Computed values

zinc cadmium copper fluoride ZnCdCu2F8 (Cccm, No. 66) by GGA-PBE (remark: doubtful) -> direction-averaged hole mass m_h (harmonic mean) 1.979 m_e